Computed values

## O absorbed interstitially just under the Si-terminated CoSi₂(111) surface, the most weakly bound atom of an adsorbed layer of 10.1 O atoms/nm² (5 per cell), with the others left on the surface, most stable site up to 2.58 Å deep
rev-vdW-DF2 results
remark: the layer reconstructs the surface, and other reconstructions may be lower; metastable, as a structure with a displaced host atom lies over 1 eV lower
z(O) − z(top atoms of clean surface): -2.11 Å
distance from the oxygen atom to its nearest silicon neighbor: 1.68 Å
distance from the oxygen atom to its nearest cobalt neighbor: 1.97 Å
distance between O and its nearest O neighbour in the adsorbed layer: 2.62 Å
partial charge on O from Bader analysis: -1.57 e

## substitutional O at a top-layer Al site of the Al-terminated Al₃Ti(110) surface, O relaxes off the site
rev-vdW-DF2 results
z(O) − z(top atoms of clean surface): 0.47 Å
deviation of the oxygen atom from the regular lattice position: 1.96 Å
distance from the oxygen atom to its nearest aluminum neighbor: 1.76 Å
distance from the oxygen atom to its nearest titanium neighbor: 1.81 Å
partial charge on O from Bader analysis: -1.32 e
maximum relaxation distance of any host atom: 0.30 Å

## subsurface interstitial O under the Ru(0001) surface, 1.7 O atoms/nm², most stable site up to 2.15 Å deep
rev-vdW-DF2 results
z(O) − z(top atoms of clean surface): -1.11 Å
distance from the oxygen atom to its nearest ruthenium neighbor: 1.85 Å
partial charge on O from Bader analysis: -0.87 e

## Sc-terminated ScSi(010) with one Si atom 2.1 Å below the surface replaced by O, axes c < a < b, O relaxes off the site
rev-vdW-DF2 results
z(O) − z(top atoms of clean surface): -2.91 Å
deviation of the oxygen atom from the regular lattice position: 0.85 Å
distance from the oxygen atom to its nearest scandium neighbor: 1.99 Å
partial charge on O from Bader analysis: -1.39 e
maximum relaxation distance of any host atom: 0.35 Å

## O absorbed interstitially just under the Si-terminated TaSi₂(101̄2) surface, the most weakly bound atom of an adsorbed layer of 4.9 O atoms/nm² (5 per cell), with the others left on the surface, most stable site up to 2.15 Å deep
rev-vdW-DF2 results
z(O) − z(top atoms of clean surface): -0.29 Å
distance from the oxygen atom to its nearest silicon neighbor: 1.67 Å
distance from the oxygen atom to its nearest tantalum neighbor: 2.02 Å
distance between O and its nearest O neighbour in the adsorbed layer: 2.32 Å
partial charge on O from Bader analysis: -1.54 e

## substitutional O on the Ti site 4.5 Å below the Si-terminated C49-TiSi₂(021) surface, axes a < c < b, O relaxes off the site
rev-vdW-DF2 results
remark: the real surface would probably be partly covered by its own adatoms
z(O) − z(top atoms of clean surface): -4.09 Å
deviation of the oxygen atom from the regular lattice position: 1.30 Å
distance from the oxygen atom to its nearest silicon neighbor: 1.79 Å
partial charge on O from Bader analysis: -1.71 e
maximum relaxation distance of any host atom: 0.62 Å

## transition state for O diffusion into Al/Rh-terminated RhAl(110), the most weakly bound atom of an adsorbed layer of 5.3 O atoms/nm² (4 per cell), with the others left on the surface, between its most stable site up to 2.15 Å deep and that 2.15 to 4.3 Å deep
rev-vdW-DF2 results
z(O) − z(top atoms of clean surface): -2.31 Å
distance from the oxygen atom to its nearest aluminum neighbor: 1.75 Å
distance from the oxygen atom to its nearest rhodium neighbor: 2.09 Å
distance between O and its nearest O neighbour in the adsorbed layer: 3.92 Å
partial charge on O from Bader analysis: -1.42 e

## O_Al in Al(111) (site depth 2.4 Å), O relaxes off the site
rev-vdW-DF2 results
remark: metastable, as the impurity lies lower away from the site
z(O) − z(top atoms of clean surface): -1.64 Å
deviation of the oxygen atom from the regular lattice position: 1.87 Å
distance from the oxygen atom to its nearest aluminum neighbor: 1.82 Å
partial charge on O from Bader analysis: -1.74 e
maximum relaxation distance of any host atom: 0.22 Å

## O absorbed interstitially just under the (111) surface of Cu, 2.0 O atoms/nm², most stable site 2.15 to 4.3 Å deep
rev-vdW-DF2 results
z(O) − z(top atoms of clean surface): -3.03 Å
distance from the oxygen atom to its nearest copper neighbor: 1.98 Å
partial charge on O from Bader analysis: -1.08 e

## the transition state for diffusion of O into the Rh(111) surface, 1.8 O atoms/nm², between its most stable site on the surface and that up to 2.15 Å deep
rev-vdW-DF2 results
z(O) − z(top atoms of clean surface): -0.81 Å
distance from the oxygen atom to its nearest rhodium neighbor: 1.87 Å
partial charge on O from Bader analysis: -0.80 e

## the transition state for diffusion of O into the Nb(110) surface, 1.6 O atoms/nm², between its most stable site up to 2.15 Å deep and that 2.15 to 4.3 Å deep
rev-vdW-DF2 results
z(O) − z(top atoms of clean surface): -1.50 Å
distance from the oxygen atom to its nearest niobium neighbor: 1.97 Å
partial charge on O from Bader analysis: -1.28 e

## interstitial oxygen just below the Al/Sc-terminated (111) surface of Al₃Sc, the most weakly bound atom of an adsorbed layer of 10.3 O atoms/nm² (9 per cell), with the others left on the surface, most stable site up to 2.15 Å deep
rev-vdW-DF2 results
remark: the layer reconstructs the surface, and other reconstructions may be lower
z(O) − z(top atoms of clean surface): -0.43 Å
distance from the oxygen atom to its nearest aluminum neighbor: 1.82 Å
distance from the oxygen atom to its nearest scandium neighbor: 2.21 Å
distance between O and its nearest O neighbour in the adsorbed layer: 2.58 Å
partial charge on O from Bader analysis: -1.72 e

## O_Al in IrAl(110) (top surface layer, Al/Ir-terminated), O relaxes off the site
rev-vdW-DF2 results
z(O) − z(top atoms of clean surface): 0.58 Å
deviation of the oxygen atom from the regular lattice position: 1.68 Å
distance from the oxygen atom to its nearest aluminum neighbor: 1.78 Å
partial charge on O from Bader analysis: -1.15 e
maximum relaxation distance of any host atom: 0.28 Å

## substitutional O at a top-layer Si site of the Si-terminated PtSi(011) surface, axes b < a < c, O relaxes off the site
rev-vdW-DF2 results
remark: a host atom moved far off its site; metastable, as the impurity lies lower away from the site
z(O) − z(top atoms of clean surface): 0.65 Å
deviation of the oxygen atom from the regular lattice position: 1.52 Å
distance from the oxygen atom to its nearest silicon neighbor: 1.61 Å
partial charge on O from Bader analysis: -1.23 e
maximum relaxation distance of any host atom: 1.42 Å

## O in place of one Ni atom 4.4 Å below the Ni-terminated δ-Ni2Si(100) surface, axes b < a < c, O relaxes off the site
rev-vdW-DF2 results
z(O) − z(top atoms of clean surface): -4.41 Å
deviation of the oxygen atom from the regular lattice position: 1.45 Å
distance from the oxygen atom to its nearest silicon neighbor: 1.74 Å
distance from the oxygen atom to its nearest nickel neighbor: 2.06 Å
partial charge on O from Bader analysis: -1.52 e
maximum relaxation distance of any host atom: 0.31 Å

## atomic O on the Si-terminated tetragonal WSi2(112) surface, the most weakly bound atom of an adsorbed layer of 4.8 O atoms/nm² (4 per cell), with the others left on the surface, most stable site
rev-vdW-DF2 results
z(O) − z(top atoms of clean surface): 0.75 Å
distance from the oxygen atom to its nearest silicon neighbor: 1.71 Å
distance between O and its nearest O neighbour in the adsorbed layer: 4.54 Å
partial charge on O from Bader analysis: -1.59 e

## transition state for diffusion of O into the stepped Ir(211) surface, the most weakly bound atom of an adsorbed layer of 9.6 O atoms/nm² (7 per cell), with the others left on the surface, between its most stable site on the surface and that up to 2.15 Å deep
rev-vdW-DF2 results
remark: the saddle leads to a state with another adatom moved
z(O) − z(top atoms of clean surface): -0.45 Å
distance from the oxygen atom to its nearest iridium neighbor: 2.01 Å
distance from the O atom to its nearest O neighbor: 2.35 Å
distance between O and its nearest O neighbour in the adsorbed layer: 2.35 Å
partial charge on O from Bader analysis: -0.87 e

## adsorbed O atom on RuAl(100) with Al termination, 1.4 O atoms/nm², most stable site
rev-vdW-DF2 results
z(O) − z(top atoms of clean surface): 1.34 Å
distance from the oxygen atom to its nearest aluminum neighbor: 1.79 Å
partial charge on O from Bader analysis: -1.56 e

## adsorbed O atom on Al₃Ta(110) with Al termination, the most weakly bound atom of an adsorbed layer of 10.0 O atoms/nm² (7 per cell), with the others left on the surface, most stable site
rev-vdW-DF2 results
remark: metastable, as a structure with one of the layer's atoms under the surface lies lower
z(O) − z(top atoms of clean surface): 0.47 Å
distance from the oxygen atom to its nearest aluminum neighbor: 1.81 Å
distance between O and its nearest O neighbour in the adsorbed layer: 2.50 Å
partial charge on O from Bader analysis: -1.68 e